Task: estimate the HISS result for Mg9CdIn2 [P-3m1].
Answer: calculated bandgap 0.0 eV

Q: What does DFT-PBEsol give for Mg3SSe2 [Immm]?
A: The formation energy is -1.3 eV per atom.

Q: What does DFT-r2SCAN give for Mg7S2Se3Te2 [R3m] (+2% (0001) biaxial strain)?
A: The energy difference ΔE with respect to the unstrained lattice is 5.788 meV/atom and the average in-plane stress (σxx + σyy)/2 (tensile > 0) is 1.671 GPa.

Q: What does PET-OMAD-S (machine-learned potential) give for PdAl2Se4 [I-42m]?
A: The cell volume per atom is 23 Å³ per atom.